Ra2CrWO6 in I4/mmm by r2SCAN+U+rVV10 -> highest magnetic moment on any atom 2.42 Bohr magnetons, saturation magnetic polarisation J_s 0.00 T, magnetic energy difference ΔE = E_other − E_FM (lowest-energy other order) -78 meV per magnetic atom
malayaite (CaO5SiSn) by HSE -> calculated direct band gap 5.43 eV
monoclinic CoLu2O6Ru in P2_1/m, monoclinic by r2SCAN+U -> volumetric mass density 9.01 g/cm^3, signed distance to the hull of all other phases (positive above) 32 meV/atom
triclinic AlCrO7V in P1, triclinic by r2SCAN+U -> formation energy from the elements -2.27 eV atom⁻¹
RbLuHfO4 in Pmmn by HSEsol -> total magnetic moment per atom 0.00 μB/atom
Cu3CdMn4O12 in Im-3 by GGA-PBE -> V/N 9.5 A^3/atom
orthorhombic MgO4ScSm in Pnma, orthorhombic by r²SCAN -> V/N 11.7 A^3/atom
tetragonal Ir4PdTa5 in P4/mmm, tetragonal by r²SCAN -> formation energy from the elements -0.58 eV atom⁻¹